formula, symmetry, case, theory, remark, result
orthorhombic LaO3Y, -, -1.2% biaxial strain in the (001) plane, G0W0+BSE, -, refractive index at 589 nm with excitons 2.015
Mg2O4Zr, "Imma, orthorhombic", -, rigid-ion Morse (force field), -, bulk modulus 145 GPa
AcClS, "F-43m, cubic", -0.5% biaxial strain in the (111) plane, HSE06 hybrid DFT, without LO-TO splitting, top optical phonon 222 cm-1
BiLaZr, "P4/nmm, tetragonal", -, HSE06 hybrid DFT, -, density of states within about 0.2 eV of the Fermi level 0.720 states/eV per atom; shear modulus (Hill average) 35.63 GPa; Young's modulus (Hill average) 91.91 GPa; elastic constant C11 104.0 GPa; elastic constant C12 67.93 GPa; elastic constant C13 44.93 GPa
K2O6TeTi, "Fm-3m, cubic", -, r2SCAN meta-GGA, -, density 4.870 g/cm³; mean distance to the nearest neighbour 2.101 Å; lattice constant a 7.813 Å; mean distance from the Ti site to its 6 nearest neighbours 1.976 Å
HfTi3CN2, Imm2, -, MACE-MPA-0 (machine-learned potential), -, bulk modulus 232 GPa
Ca2LiOSb, "P4/mmm, tetragonal", -, PBEsol on HSE06 bands+SOC, -, electron mobility at 300 K (mean over directions) 272.2 cm²/(V s); electron mobility at 300 K (in the basal plane) 172.8 cm²/(V s); electron mobility at 300 K (along c) 471.1 cm²/(V s); hole mobility at 300 K (mean over directions) 269.4 cm²/(V s); hole mobility at 300 K (in the basal plane) 120.9 cm²/(V s); hole mobility at 300 K (along c) 566.5 cm²/(V s)
GeSn3, I-42d, -, HSE06 hybrid DFT, -, volume 31.8 Å³/atom